DFT results

r2SCAN+U gives elpasolite Rb$_{2}$NaCrF$_{6}$ an energy of formation of -3.15 eV per atom.
r²SCAN gives DyAg2Al2 [P4/nmm] an energy of formation of -0.34 eV per atom.
r²SCAN predicts that MnRhBe$_{2}$ [Fm$\bar{3}$m, no. 225] has a bulk modulus of 176 GPa.
r²SCAN gives the K$_{3}$SbS$_{4}$(110) surface [I$\bar{4}$3m, no. 217] a surface energy of 0.26 J/m².
r²SCAN predicts that NbMnSi [P-62m] has a net moment of 0.00 μB per atom.
HSE06 fit to orders, Monte Carlo predicts that BaFe$_{2}$O$_{4}$ [Cmc2$_{1}$, no. 36] (transition: Néel) has a Néel temperature by the fit to orders in HSE06 of 684 K. In experiments on it, the Néel temperature is 880 K (orthorhombic).
r²SCAN gives ScMgMo [P4/nmm, no. 129] a shear modulus of 47 GPa and a Young's modulus of 117 GPa.
r2SCAN+rVV10 predicts that NaSrBr$_{3}$ [R$\bar{3}$, no. 148] has a volume of 33.2 Å³ per atom.